Calculations on a surface Si atom (bonded to H and 3 Si; 2.0 Å below the adsorbate-free surface's top heavy atom) beside reacted F2 (split into 2 × F (on Si)) on Si(110), with one H on each top Si atom (coverage 0.80 per nm²) with r2SCAN on r2SCAN+rVV10 geometries (remark: other products may be lower) yield an atoms-in-molecules (AIM) charge on Si in the ground state of 0.54 e and a net Bader charge of the core-ionized silicon atom, core-hole charge included of -0.76 e.
With r2SCAN on r2SCAN+rVV10 geometries, we obtain for a surface Si atom (bonded to 4 O, and to S of the adsorbate; 1.5 Å below the adsorbate-free surface's top heavy atom) beside intact adsorbed EtSH on dried non-crystalline SiO₂ with strained, surface-exposed Si and free OH at an areal density of 1.4 nm⁻² (coverage = 0.69/nm2) (remark: one small patch, and a learned potential made the glass; the surface is metastable, as it has a lower form; at best metastable, as a reacted form is lower) an atoms-in-molecules (AIM) charge on Si in the ground state of 3.16 e and a net Bader charge of the core-ionized silicon atom, core-hole charge included of 3.06 e.